First-principles data

bare Ru(0001), reaction EtSH → SEt* + H* (by S-H scission; EtSH = ethanethiol), 1.01 nm² cell
functional: optB88-vdW//r2SCAN+rVV10
remark: r2SCAN+rVV10 missed its lab check on barriers
activation barrier (from the adsorbed state): 0.22 eV
transition-state energy (relative to the separated reactants): -1.38 eV

F-terminated α-cristobalite SiO₂(101) (4.9 F nm⁻²), etch step (*O)SiF3 + HF(g) + HF(g) → *OH + HF(g) + SiF4(g) (HF breaking the last Si-O back bond, with a second HF as the proton's relay; once the site has reacted with 2 HF), 1.63 nm² surface cell
functional: HSE06-D3(BJ)//r2SCAN+rVV10
remark: r2SCAN+rVV10 missed its lab check on barriers; a lower adsorbed state, with the proton already passed, may exist
activation barrier (from the adsorbed state): 1.38 eV

otherwise H-covered Si(001)-2×1, reaction AsH3(g) → AsH2* + H* (dissociative adsorption) at the two atoms of one dimer (bare Si and bare Si), 2.36 nm² cell
functional: RPBE//r2SCAN+rVV10
remark: r2SCAN+rVV10 missed its lab check on barriers
activation barrier (from the adsorbed state): 0.45 eV
transition-state energy (relative to the separated reactants): 0.14 eV
reverse barrier: 2.16 eV

amorphous Si₃N₄ slab bearing 4.3 NH₂ and 4.3 NH per square nanometer of surface, etch step (*N)3Si(NH2) + H2O(g) → (*N)2Si(NH2)(OH) + *NH (H2O breaking the Si-N back bond), reacting Si initially has N nearest neighbors at 1.73, 1.73, 1.79 and 1.79 Å and loses its bond to the one at 1.79 Å, 1.16 nm² cell
functional: HSE06-D3(BJ)//r2SCAN+rVV10
remark: r2SCAN+rVV10 missed its lab check on barriers; its edge-sharing tetrahedra may be unusually reactive; one patch of a glass that a learned potential made; one site of one small amorphous model; the surface is metastable, as it has a lower form
activation barrier (from the adsorbed state): 1.00 eV
transition-state energy (relative to the separated reactants): 0.30 eV
reverse barrier: 1.75 eV

amorphous HfO₂ with an unpassivated surface, etch step *Hf + *OH + HBr(g) → *Hf-Br + H2O(g) (HBr turning OH into H2O; once the site has reacted with 1 HBr), 1.19 nm² surface cell
functional: RPBE//r2SCAN+rVV10
remark: not checked against measurements; one patch of a glass that a learned potential made; the barrier may be largely the molecule's release from another site
activation barrier (from the adsorbed state): 1.45 eV
transition-state energy (relative to the separated reactants): 1.37 eV
reverse barrier (from the adsorbed products): 0.33 eV

2×1 reconstruction of the clean Si(001) surface, reaction SbH3(g) → SbH2* + H* (dissociative adsorption; SbH2 goes to the Si atom and H to the Ge atom) at the two atoms of one dimer (bare Si and bare Ge), 2.36 nm² surface cell
functional: HSE06-D3(BJ)//r2SCAN+rVV10
remark: r2SCAN+rVV10 missed its lab check on barriers; a lower path may exist
activation barrier (from the adsorbed state): 0.70 eV
transition-state energy (relative to the separated reactants): -0.54 eV
reverse barrier: 1.84 eV

Ge(110) surface with its remaining dangling bonds terminated by H, reaction SiH4(g) → SiH3* + H* (dissociative adsorption) at two bonded surface atoms (bare Ge and bare Ge), 1.36 nm² surface cell
functional: r2SCAN+rVV10
remark: this method missed its lab check on barriers
activation barrier (from the adsorbed state): 0.71 eV
transition-state energy (relative to the separated reactants): 0.42 eV
reverse barrier: 2.04 eV
overall barrier (largest rise from any state to a later one): 0.71 eV

OH-terminated anatase TiO₂(001) with 4.7 terminal OH groups per nm², reaction O-H* + InMe3 → O-InMe2* + CH4 (first ligand exchange), 1.28 nm² surface cell
functional: r2SCAN+rVV10
remark: this method missed its lab check on barriers
activation barrier (from the adsorbed state): 0.37 eV
transition-state energy (relative to the separated reactants): -0.60 eV